With DFT (PBEsol), we obtain for a film with its surfaces parallel to the (110) planes of MoV2Ti (roughly 9 angstroms thick) a work function of 4.58 eV.